crystal, space group, system, method, E(ε) − E(0) [meV atom⁻¹], axial stress under uniaxial loading (tensile positive) [GPa]
Ti₂SrBaO₆, P4/mmm, "+3% strain along [001], no Poisson relaxation", rigid-ion Morse (force field), 7.460, 6.100